We ran DD-RSH-CAM on K on the Ga site in GaInZnO4 (R3m, rhombohedral) and found that its dNN(K–O) at q = 0 is 2.30 Å, its off-centre displacement of the K atom at charge 0 is 0.67 Å, its dNN(K–O) at q = -1 is 2.30 Å, its off-centre displacement of the K atom at charge -1 is 0.03 Å, its dNN(K–O) at q = -2 is 2.30 Å and its off-centre displacement of the K atom at charge -2 is 0.11 Å.